We ran GGA-PBEsol on CsRbK$_2$Sr$_4$Bi$_4$ (I4mm) ((001)-plane biaxial strain: -1.6%) and found that its onset of strong absorption (10 per μm) is 1.730 eV, its reflectance at 589 nm is 36.49 %, its refractive index at 589 nm is 3.763, its extinction coefficient at 589 nm is 1.008, its refractive index at 193 nm is 0.767 and its extinction coefficient at 193 nm is 1.180.